With LAK on r²SCAN geometries, we obtain for a Ga atom (bonded to 5 O at 1.83 to 2.23 Å) in non-crystalline InGaZnO4 formed by cooling at 3 kelvin per picosecond (undefected host, quenched structure no. 7) (remark: such values missed their lab check; a learned potential made the glass) a quadrupole coupling C_Q of ⁷¹Ga of -23.0 MHz.